Calculated properties

Task: estimate the PBE+D4 result for MgLi₂O₂ (P-3m1).
Answer: E_f -2.26 eV atom⁻¹